Computed values

We ran PBE0@PBE on the (100) surface of MgZn4S5 (I-4) (8.6 Å film) and found that its electron affinity (EA) is 3.63 eV.